DFT results

Q: What does r2SCAN give for Y3Pt2Zn4 in C2/m?
A: The electric field gradient Vzz at Pt is 33.9 ×10²¹ V/m² and the EFG asymmetry parameter η at the Pt site is 0.24.

Q: What does r2SCAN give for SrPdAuAl2 in P4/nmm?
A: The electric field gradient Vzz at Au is 7.38 ×10²¹ V/m², the EFG asymmetry parameter η at the Au site is 0.00, the Au quadrupolar coupling magnitude is 97.6 MHz and the highest zero-field quadrupole resonance frequency of the Au nuclei is 48.8 MHz.